DFT results

antiperovskite Mn3ZnN
functional: r²SCAN
K0: 132 GPa

ZnIn2SnSb4 in I-42m
functional: r2SCAN+rVV10
K0: 48 GPa

As1 Ba3 Ge1 O5 Sc2 V2 in I4mm
functional: r²SCAN
K0: 87 GPa

bismuth antimonide in Pnma
functional: r2SCAN+D4
K0: 25 GPa

Al16 Co2 Fe2 Mg1 Nb3 in P4/mmm
functional: r²SCAN
K0: 127 GPa

Na2 Ni3 O6 Ti1 in C2/m
functional: r²SCAN
K0: 156 GPa

Ti3Mn2H2 in I4/mmm
functional: r²SCAN
K0: 73 GPa

niobium diphosphide in C2/m
functional: r²SCAN
K0: 160 GPa

MgCuSn in F-43m
functional: r²SCAN
K0: 73 GPa

N2 Ta2 Ti1 in R-3m
functional: r²SCAN
K0: 292 GPa

In1 Na3 O6 Sn1 V1 in C2
functional: r2SCAN+U
K0: 108 GPa

Mn9 Ta8 Zr2 in I4/mmm
functional: r²SCAN
K0: 185 GPa

Zr3TiO6 in R3
functional: r²SCAN
K0: 186 GPa

Al3 Co2 Fe3 in R3m
functional: r²SCAN
K0: 165 GPa

Co1 Cu1 O2 in R-3m
functional: r2SCAN+U
K0: 201 GPa

Cu2 Mg3 Mn1 O16 V4 in C2/m
functional: r2SCAN+U
K0: 117 GPa

Ge1 Hg1 Mn1 O4 in Pnma
functional: r2SCAN+U+rVV10
K0: 130 GPa

Ag1 Co4 Cu5 La2 in Pmmm
functional: r²SCAN
K0: 109 GPa

HfCo3B2 in R-3m
functional: r²SCAN
K0: 272 GPa

potassium copper trichloride in Pnma
functional: r2SCAN+U
K0: 20 GPa

As3F in P-3
functional: r2SCAN+rVV10
K0: 20 GPa

Al3 Bi1 Te3 in C222_1
functional: r2SCAN+rVV10
K0: 33 GPa

B3 Be5 Ta3 W1 in P-6m2
functional: r²SCAN
K0: 243 GPa

rutile-type silica
functional: r²SCAN
K0: 310 GPa
expt.: bulk modulus 316 GPa (stishovite)

N3 W2 Zr3 in P4/nmm
functional: r²SCAN
K0: 275 GPa

N4 Nb1 Ni1 Ta2 in Pnnm
functional: r²SCAN
K0: 308 GPa

Sr4MgPdSi2 in I4/mcm
functional: r²SCAN
K0: 42 GPa

Ba3 Nb16 O23 in Cmmm
functional: r²SCAN
K0: 195 GPa

ZnCo4S5 in I-4m2
functional: r²SCAN
K0: 72 GPa

ZrTiAs2 in P63mc
functional: r²SCAN
K0: 126 GPa

Mn4SiO10 in P42/mnm
functional: r2SCAN+U
K0: 259 GPa

Cd1 Mn2 O6 W1 in P-1
functional: r2SCAN+U+rVV10
K0: 131 GPa